Calculated properties

| formula | symmetry | functional | specific surface energy [J m⁻²] |
|---|---|---|---|
| (210)-oriented NaLuTi2O6 surface | Pmn21 | DFT (r2SCAN) | 1.16 |
| (310)-oriented HfGe2O6 surface | C2/c | DFT (r2SCAN) | 1.11 |
| (110)-oriented beta-CsBiS2 surface | - | r2SCAN+rVV10 | 0.31 |
| (100)-oriented NaAcS2 surface | I41/amd | r2SCAN+rVV10 | 0.54 |